tetragonal HfMn₂Ga₅ in I4/mmm, AFM stacking of FM (100) layers by BEEF-vdW => density of electronic states g(E) within roughly 0.4 eV on either side of the Fermi level 0.652 states/eV per atom, maximum spin magnetic moment on a single atom 2.963 μB
Mn2PtAl3 in Pmmm, spins up-down-up-down by HISS (remark: doubtful: it relaxed to a cell whose proportions differ from the given one's by over 8%) => density of electronic states g(E) within roughly 0.4 eV on either side of the Fermi level 0.259 states/eV per atom, maximum spin magnetic moment on a single atom 3.994 μB, energy relative to the solution from a ferromagnetic initial guess -135.5 meV per Mn atom
rhombohedral Y₈S₃ in R-3m by r²SCAN => density of electronic states g(E) within roughly 0.4 eV on either side of the Fermi level 0.999 states/eV per atom
NbCu3Al2 in P63/mmc by GAM => density of electronic states g(E) within roughly 0.4 eV on either side of the Fermi level 0.430 states/eV per atom
monoclinic Nb₂Zr₂Se₇Te in Pm by rev-vdW-DF2 => density of electronic states g(E) within roughly 0.4 eV on either side of the Fermi level 0.489 states/eV per atom
monoclinic Zr₃TiS₂Se₆ in C2/m by rev-vdW-DF2 => density of electronic states g(E) within roughly 0.4 eV on either side of the Fermi level 0.203 states/eV per atom
tetragonal Pd₈Mn in I4/mmm, AFM stacking of FM (101) layers by r²SCAN => density of electronic states g(E) within roughly 0.4 eV on either side of the Fermi level 1.118 states/eV per atom, maximum spin magnetic moment on a single atom 4.124 μB
trigonal TiZr₆Bi in P-3 by r2SCAN+D3(BJ)-ATM => density of electronic states g(E) within roughly 0.4 eV on either side of the Fermi level 1.278 states/eV per atom, total-energy difference E − E(ordered Pm-3) -0.634 meV atom⁻¹
orthorhombic Zr₂MnCu in Immm by r²SCAN => density of electronic states g(E) within roughly 0.4 eV on either side of the Fermi level 0.778 states/eV per atom
trigonal MnCo₃Al₂ in P-3m1, uniaxial strain ε = +1.5% along [0001] by r²SCAN => density of electronic states g(E) within roughly 0.4 eV on either side of the Fermi level 0.536 states/eV per atom, spin polarization P close to the Fermi level 36.93 %, maximum spin magnetic moment on a single atom 2.945 μB
C4N5Se3 in P-1, at 4.5 GPa by PBEsol+D3 => density of electronic states g(E) within roughly 0.4 eV on either side of the Fermi level 0.154 states/eV per atom
triclinic Ti₄Se₆TeS in P1, cell parameters taken from Mo₄Se₆TeS by mBEEF => density of electronic states g(E) within roughly 0.4 eV on either side of the Fermi level 0.293 states/eV per atom
monoclinic Cs₂NiRhS₄ in P2/c, uniaxial strain ε = -3% along [010] by r²SCAN => density of electronic states g(E) within roughly 0.4 eV on either side of the Fermi level 0.298 states/eV per atom, spin polarization P close to the Fermi level 93.21 %, maximum spin magnetic moment on a single atom 0.960 μB, strain energy Es 6.479 meV atom⁻¹, stress along the uniaxial loading direction (positive for tension) -3.010 GPa
monoclinic Ti₃TaMn₄ in C2/m by r²SCAN => density of electronic states g(E) within roughly 0.4 eV on either side of the Fermi level 1.092 states/eV per atom, total-energy difference E − E(ordered Pmmm) -2.497 meV atom⁻¹
rhombohedral BaCa₃Rh₆Cu₂ in R3m, uniaxial strain ε = -2.4% along [0001] by SOGGA11 => density of electronic states g(E) within roughly 0.4 eV on either side of the Fermi level 0.940 states/eV per atom
monoclinic Pb₃Sn₂HgTe₆ in C2/m by BEEF-vdW => density of electronic states g(E) within roughly 0.4 eV on either side of the Fermi level 0.285 states/eV per atom
orthorhombic MoCoGe in Pnma by OFR2 => density of electronic states g(E) within roughly 0.4 eV on either side of the Fermi level 0.888 states/eV per atom
tetragonal LaMn₂GeSi in I4mm, spin polarisation off by WC => density of electronic states g(E) within roughly 0.4 eV on either side of the Fermi level 1.361 states/eV per atom
rhombohedral Ag₄Co₃IrTe₈ in R-3m, -2% equibiaxial strain in (0001) by PBEsol => density of electronic states g(E) within roughly 0.4 eV on either side of the Fermi level 0.471 states/eV per atom, strain energy Es 6.608 meV atom⁻¹, average in-plane stress (tensile positive) -2.030 GPa
MgFeIr in Imma, spins up-up-down-down by r²SCAN => density of electronic states g(E) within roughly 0.4 eV on either side of the Fermi level 0.755 states/eV per atom, maximum spin magnetic moment on a single atom 2.822 μB
orthorhombic TaGe₂ in Pnma, cell parameters taken from MoGe₂ by SOGGA => density of electronic states g(E) within roughly 0.4 eV on either side of the Fermi level 0.463 states/eV per atom
SnC9Si2 in P-4m2, +2.4% uniaxial strain along [110] by r2SCAN-L => density of electronic states g(E) within roughly 0.4 eV on either side of the Fermi level 0.035 states/eV per atom
hexagonal Na₃In₃Ga₂N₆ in P-6 by PBEsol => density of electronic states g(E) within roughly 0.4 eV on either side of the Fermi level 0.482 states/eV per atom
Ti2TaNbCo12 in P4/mmm by MS1 => density of electronic states g(E) within roughly 0.4 eV on either side of the Fermi level 0.635 states/eV per atom
cubic Mo₁₂Co₃Ir in Fm-3 by rMS-RPBEl => density of electronic states g(E) within roughly 0.4 eV on either side of the Fermi level 0.948 states/eV per atom, spin polarization P close to the Fermi level -19.00 %, maximum spin magnetic moment on a single atom 1.517 μB
orthorhombic Mg₄NiRhPd₂Sb₄ in I222, cell parameters taken from Mg₄NiRhCo₂Sb₄ by PBEsol => density of electronic states g(E) within roughly 0.4 eV on either side of the Fermi level 0.479 states/eV per atom
Pd8AuGe2 in C2/m, +3% biaxial strain in the (001) plane, other dimensions held by PBEsol => density of electronic states g(E) within roughly 0.4 eV on either side of the Fermi level 0.517 states/eV per atom, average in-plane stress (tensile positive) 9.243 GPa
orthorhombic LaCoAl₄ in Cmcm by r²SCAN => density of electronic states g(E) within roughly 0.4 eV on either side of the Fermi level 0.411 states/eV per atom
Ta2Ir5RuSi4 in I4/mmm by r2SCAN+SOC => density of electronic states g(E) within roughly 0.4 eV on either side of the Fermi level 0.465 states/eV per atom
monoclinic Cr₅NiTe₈ in P2/m, -1.5% (001) biaxial strain, out-of-plane dimension fixed by PBEsol => density of electronic states g(E) within roughly 0.4 eV on either side of the Fermi level 0.525 states/eV per atom, spin polarization P close to the Fermi level 31.75 %, maximum spin magnetic moment on a single atom 2.907 μB, strain energy Es 4.641 meV atom⁻¹, average in-plane stress (tensile positive) -2.209 GPa
HfScIr2 in P42/mmc by WC => density of electronic states g(E) within roughly 0.4 eV on either side of the Fermi level 0.701 states/eV per atom
Cr2Pd3Pt3 in Fmmm, spins ferromagnetic by PBEsol => density of electronic states g(E) within roughly 0.4 eV on either side of the Fermi level 1.141 states/eV per atom, spin polarization P close to the Fermi level 56.48 %, maximum spin magnetic moment on a single atom 2.684 μB